Calculated properties

rutile SnO2 (P42/mnm), Ga on Sn's site next to N on O's site, charge -1, spin 1/2, about C2v symmetry, nucleus: Sn with 5 O at 2.07 to 2.09 Å and 1 N at 2.11 Å, 2.11 Å from the atom with the most spin, mean of 2 alike by DD-PBE0 on HSE06 geometries (remark: the isotropic part lacks core polarization) => isotropic ¹¹⁹Sn hyperfine coupling constant A_iso 432 MHz, axial component b of the tin-119 hyperfine tensor (A∥ = A_iso + 2b) 11.0 MHz
SiO2 on Si0.75Ge0.25(001) strained to Si, Si dangling bond (backed by two Si and one Ge, a centre of the Pb family) near the interface, 0.9 Å into the Si0.75Ge0.25 from interface 1, total charge 0, reaction: Si• + HF → Si-F + H by HSE06 (remark: one path at one site in one model; not checked against measurements) => E(separated products) − E(separated reactants) 0.33 eV
InP (F-43m) at a substitutional Zr doping level of 6.1×10²⁰ cm⁻³ (In-site dopant fraction x = 3.12%), periodic array of neutral dopants, at the undoped r2SCAN+rVV10 lattice, site symmetry -42m, no spin-orbit coupling by r2SCAN (remark: not checked against measurements; another form is close in energy, and other methods may prefer it; dopant states pin the Fermi level, so the carrier count is an estimate) => Zr contribution to the conduction band minimum 0.3 %, minority-spin CBM minus majority-spin CBM 0.007 eV
cubic diamond (C), substitutional germanium impurity paired with a carbon interstitial, charge -1, spin 1/2, about Cs symmetry, nucleus: C with 4 C at 1.44 to 1.58 Å, 2.22 Å from the atom with the most spin, mean of 2 alike by HSE06 => principal ¹³C hyperfine coupling constant of smallest magnitude 62.1 MHz, middle principal component of the carbon-13 HFC tensor (ordered by magnitude) 63.3 MHz, largest-magnitude principal value of the ¹³C hyperfine tensor 78.7 MHz, core-polarization contribution to the ¹³C isotropic hyperfine coupling constant -3.77 MHz
OH-terminated α-Al2O3(0001) with a bridging-OH coverage of 15.3 per nm², reaction O-AlMeCl* + O3 → O-AlCl(CH2-OOOH)* (oxidant's insertion; following O-H* + AlMe2Cl → O-AlMeCl* + CH4; the grafted Al is bonded to one O and two OH of the surface), 1.37 nm² cell by transition-state theory on RPBE//r2SCAN+rVV10 (remark: not checked against measurements; a barrierless path may exist; one determinant describes ozone poorly) => log10 of the number of barrier crossings per second per free site from the gas at 1 Torr, 100 °C -6.3, log10 of the number of barrier crossings per second per free site from the gas at 1 Torr, 200 °C -4.6, log10 of the number of barrier crossings per second per free site from the gas at 1 Torr, 300 °C -3.5, log10 of the number of barrier crossings per second per free site from the gas at 1 Torr, 400 °C -2.6
diamond cubic Si (Fd-3m), S on Si's site next to interstitial F, charge 0, spin 1/2, about Cs symmetry, nucleus: F with 1 Si at 1.62 Å, part of the defect, 3.24 Å from the atom with the most spin by PBEsol on HSE06 geometries (remark: probably depends on the cell's size; sensitive to the k-mesh; rough, as it's sensitive to the k-mesh; in a test radical the isotropic part was over 25% off the all-electron value) => a_iso(¹⁹F) 36.5 MHz, axial component b of the fluorine-19 hyperfine interaction (A∥ = a_iso + 2b) 3.50 MHz
gas-phase dissociation CoCp(CO)(NCMe)⁺ → CoCp(CO)⁺ + MeCN, NCMe: acetonitrile by ωB97M-V//ωB97X-D3(BJ) (remark: not checked against measurements; the double hybrid and the other functionals disagree; a ground state's spin is unsure) => fragmentation energy at 0 K 2.05 eV
gas-phase dissociation SiF3(OSiMe3) → SiF3 + OSiMe3 by CCSD(T)//ωB97X-D3(BJ) (remark: not checked against measurements) => bond dissociation energy at 0 K 6.39 eV
scission of the Si-O bond of Si(OH)3-OSi(CH3)3 by water in aqueous medium, with Si(OH)3-OSi(CH3)3 a cluster model of a silylated oxide or low-k film, 3 further explicit waters, in pure water, associative path by ωB97M-V/SMD//B3LYP-D4 (remark: this method missed its lab check) => ΔG‡ at 25 °C (maximum rise in G from the reactants or any prior minimum) 99.0 kJ/mol, log10 of the Eyring rate constant per bond (s⁻¹) in pure water at 25 °C -4.5
Ta3N5 (amorphous), one He atom, at one cell's bottleneck, in a ring of 4 Ta and 4 N atoms, centred 1.82 Å from the nearest atom of the undisturbed glass, closest contact He to N 2.04 Å by r2SCAN+rVV10 (remark: not checked against measurements; a learned potential made the glass) => activation energy for permeation, from the gas phase to the top of the easiest path through the glass 1.74 eV, overall diffusion barrier along the optimal minimum-energy path (MEP) through the glass, referenced to the lowest-energy site 1.52 eV, ZPE correction to the activation energy of permeation 0.08 eV
single Sn dopant replacing a host atom 2.2 Å under the Ti(0001) surface by rev-vdW-DF2 (remark: this method missed its lab check on pure metals; magnetic, but relaxed without spin; reference state: magnetic, but relaxed without spin) => E_segr from a like site at 4.5 Å depth to this site (negative if exothermic) 0.41 eV
Ta(NtBu)(NEt2)3 adsorbed on bare bixbyite In2O3(111), coverage 0.56 per nm², intact by RPBE-D3//r2SCAN+rVV10 (remark: not checked against measurements) => E_ads (negative for stable adsorption) -1.74 eV
gaseous RuMe, name: methylruthenium by G0W0@ωB97X-D3(BJ)//ωB97X-D3(BJ) (remark: not checked against measurements) => IE of occupied level 1, numbered from the top with degenerate levels merged 7.2 eV, IE of occupied level 2, numbered from the top with degenerate levels merged 7.4 eV, IE of occupied level 3, numbered from the top with degenerate levels merged 8.7 eV, IE of occupied level 4, numbered from the top with degenerate levels merged 9.4 eV, IE of occupied level 5, numbered from the top with degenerate levels merged 9.5 eV, IE of occupied level 6, numbered from the top with degenerate levels merged 10.6 eV
a-Si3N4 surface at coverages of 4.3 nm⁻² for NH2 and 4.3 nm⁻² for NH, C atom (bonded to 2 H and 2 C; one of 2 alike) of intact adsorbed BuNH2, coverage 0.86 per nm² by r2SCAN ΔSCF on r2SCAN+rVV10 geometries (remark: not checked against measurements; one small patch, and a learned potential made the glass; the surface is metastable, as it has a lower form; a bond of the surface opens) => core-level C 1s binding-energy shift (relative to C bonded to 2 H and 2 C in gaseous BuNH2, a mean over 2 such atoms) -0.41 eV, initial-state part of the C 1s shift (relative to C bonded to 2 H and 2 C in gaseous BuNH2, a mean over 2 such atoms) 0.45 eV, final-state (screening) part of the C 1s shift (relative to C bonded to 2 H and 2 C in gaseous BuNH2, a mean over 2 such atoms) -0.86 eV
first intermediate in the aqueous cleavage of the Si-N bond of Si(NHSiH3)(OH)2-NHSiH3 (a cluster model of silicon nitride) by OH⁻ with N(CH3)4⁺, 3 further explicit waters, etchant at 1 mol/L, its parts already together, associative path; at this point: adduct by B3LYP-D4/C-PCM => internuclear distance of the scissile Si–N bond to the leaving group 1.767 Å
gas-phase dissociation MnEt(CO)4 → Mn(CO)4 + C2H5 by ωB97M-V//ωB97X-D3(BJ) (remark: not checked against measurements; a ground state's spin is unsure) => bond dissociation energy at 0 K 2.68 eV
hydrogen-passivated Ge(100)-2×1 surface with a single H on every dimer atom, N atom (in C8H24N4Ta; bonded to 2 C and Ta; N-C 1.45 Å, N-Ta 1.95 Å) of the adsorbed product of the step Ge-H* + Ta(NMe2)5 → Ge-Ta(NMe2)4* + HNMe2, coverage 0.78 per nm² by HSE06 ΔSCF on r2SCAN+rVV10 geometries (remark: not checked against measurements; the product may have lower forms; less sure, as electrons probably drifted into a level that the hole pulls down) => ΔBE(N 1s) referenced to N with 2 C neighbors and one Ta neighbor in gaseous Ta(NMe2)5, 5-atom average 0.72 eV
Pd at the coincidence interface of Cu(111) with C-terminated 3C-SiC(-1-1-1), one solute atom per 0.72 nm², matched at 13:9 surface cells, rotated by 13.9°, SiC strained by -1.4% and -1.4% by r2SCAN (remark: this method missed its lab check; an idealized interface, with no sites tried inside the SiC) => solute-induced change in the work of separation per solute atom in the Rice-Wang model, solute on the Cu side after fracture (negative = embrittling) -0.20 eV, work of separation with solute minus that without, per area (solute on the Cu side of the fracture) -0.04 J m-2
reaction Ru(acac)2* → Ru(CH3C(O)CHC(CH2)O)(acac)* + H* on Al/Ru-terminated RuAl(110), acac: acetylacetonate by optB88-vdW//rev-vdW-DF2 (remark: this method puts whole depositions too far uphill) => reaction energy E_rxn, non-interacting separate adsorbates 0.08 eV
bare NiO(100), reaction Ni* + 2 HCl(g) + 2 NH3(g) → Ni vacancy holding 2 H + NiCl2(NH3)2(g) at a top Ni atom (originally bonded to 5 O), 1.38 nm² cell by HSE06-D3(BJ)//r2SCAN+rVV10 (remark: not checked against measurements; another spin state is close in energy) => overall reaction energy per removed atom -1.53 eV
SiH3Cl* on Si-terminated PtSi(011) (b < a < c) at a preadsorbed Pt coverage of 17.7 nm⁻², 1.58 nm² cell by r2SCAN+rVV10//rev-vdW-DF2 (remark: the same calculation in rev-vdW-DF2 missed its lab check on clean surfaces; an adsorbed state may be short-lived; it may split as it lands; it binds differently on the clean surface) => shift in adsorption energy vs. the clean surface (positive if weaker) -0.33 eV
Nb4N3 (No. 139), In in solid solution, rich limits set by the pure elements or spontaneous vacancies, ignoring other compounds by RPBE on r2SCAN geometries (remark: the same calculation in r2SCAN missed its lab check; this route is in doubt) => activation energy for Nb-vacancy-mediated diffusion at equilibrium under Nb-rich conditions, referenced to the most stable site 4.44 eV, N-rich equilibrium activation enthalpy of diffusion via V_Nb, with its most stable site as the zero of energy 3.07 eV
bare Rh(111), band of the Rh-O stretch of O bonded to Mo and Rh (one mode per cell) at the reacting site after the step MoO2Cl* → MoO2* + Cl* (earlier: MoO2Cl2 dissociates at its bond to Cl), 1.0 nm² cell by r2SCAN+rVV10 (remark: the product may have lower forms) => bond length averaged over the stretching bonds 2.098 Å, interatomic force constant along the bond axis, from the Cartesian Hessian 4.4 eV/Å²
amorphous InZnO_x (In/Zn = 1/1), In atom (bonded to 6 O; 3.93 Å from the defect) at an O vacancy with one H 2.3 Å away (charge -1; as H on metal; the missing O was bonded to 1 In and 3 Zn; the metals nearest to the vacant site are In at 1.5 Å, Zn at 1.7 Å, Zn at 1.9 Å, Zn at 2.4 Å and Zn at 3.4 Å) by LAK on r2SCAN geometries (remark: such values missed their lab check, which had only other elements; a learned potential made the glass; it may ionize in a larger cell; metals trap two of the electrons, and in HSE06 such forms are almost never as stable as charge +1) => nuclear quadrupole interaction constant C_Q(¹¹⁵In) 103 MHz
HfN (No. 225), free-standing (100) nanofilm (thickness 2.25 nm), 10 atomic layers, 300 K, current along [001] by PBEsol + non-self-consistent spin-orbit coupling on rescaled r2SCAN geometries (remark: not checked against measurements) => width-normalised Sharvin conductance G_Sh/W 27.1 G₀/nm, ballistic conductance per unit cross-sectional area 0.936 ×10¹⁵ S/m², ratio of ballistic conductance per cross-sectional area to that of the bulk 0.892, conductivity relative to bulk at the same constant relaxation time 0.790
gas-phase abstraction Sc(Me-amd)3 + OH → Sc(CH3NC(CH2)NCH3)(Me-amd)2 + H2O, Me-amd: N,N'-dimethylacetamidinate by PW6B95-D3(BJ)//ωB97X-D3(BJ) (remark: the same calculation in ωB97M-V missed its lab check on transition metals' reaction enthalpies) => reaction enthalpy ΔH_r (298 K) -87.5 kJ/mol
Si monovacancy near the interface between Si4O5N2 and Si(001), 5.1 Å into the Si from interface 1, at a site bonded to 4 Si by HSE06 (remark: one site in one model; one charge is only metastable; a nearby site is lower; a lower state of another sort isn't counted; this method missed its lab check) => thermodynamic transition level ε(0/-1) relative to the Si valence band maximum 1.15 eV, trap level depth E_c − E_t for the 0/-1 transition, relative to E_c of silicon -0.02 eV, defect level (0/-1) above E_V of a-Si4O5N2 3.66 eV, thermodynamic transition level (0/-1), energy below the conduction band minimum of amorphous Si4O5N2 2.35 eV
HCl-adsorbed Cu2O(111) (surface density 7.3 HCl nm⁻², no preadsorbed species), 1.24 nm² cell by r2SCAN+rVV10 (remark: a rebuilt layer, which a real surface needn't reach) => average Bader charge, before surface modification, on surface O atoms that receive 1 added H -1.11 e, ⟨q_Bader⟩ after modification, surface O coordinated by 1 added H -1.19 e, mean O–Cu back-bond length before modification, for back bonds that stay intact, surface O bonded to 1 of the added H 1.824 Å, final mean length of surviving O–Cu back bonds at surface O coordinated by 1 added H 1.869 Å
cubic Y2O3 (No. 206), silicon at the yttrium position paired with hydrogen at an interstitial site, charge +2, C1 symmetry, local vibrational mode: the 4th highest of 7, mainly a stretch of O-Si by r2SCAN => fractional contribution to the kinetic energy of the mode from one oxygen atom located 1.68 Å from the defect silicon 0.43, proportion of the vibrational mode's kinetic energy localised on the silicon of the defect 0.42, fractional contribution to the kinetic energy of the mode from one oxygen atom located 1.69 Å from the defect silicon 0.07, angle between ⟨110⟩ and the displacement of the defect Si atom 15 °
4H-SiC (No. 186), boron at the silicon position paired with oxygen at the carbon position, 4H polytype, charge +1, Cs symmetry, local vibrational mode: the 2nd highest of 2, mostly of atoms other than the defect's B and O, in a phonon gap by PBEsol at r2SCAN's lattice (remark: its lab check passed, but had no case like this) => harmonic frequency 692 cm^-1
gas-phase dissociative electron attachment e⁻ + LaH(OiPr)2 → LaH(OiPr) + OiPr⁻ by ωB97M-V//ωB97X-D3(BJ) (remark: not checked against measurements) => thermodynamic threshold (T = 0 K) 3.19 eV
α-cristobalite SiO2(101) at a coverage of 4.9 NH2 nm⁻², band of the rock of CH3 bonded to C (mixed with the rock of CH2 bonded to C and N; the 3rd highest in wavenumber of 3 such; 2 modes per cell) at the reacting site after the step N-H* + Hf(NEtMe)4 → N-Hf(NEtMe)3* + HNEtMe, 1.6 nm² cell by r2SCAN+rVV10 (remark: such values missed their lab check in r2SCAN+rVV10; one of several forms of this termination; the product may have lower forms) => minimum harmonic wavenumber among the band's modes 786 cm^-1, highest harmonic frequency in the band 796 cm^-1, vibrational wavenumber (harmonic, probing field normal to the surface) 787 cm^-1, infrared absorption wavenumber (harmonic approx., in-plane field) 794 cm^-1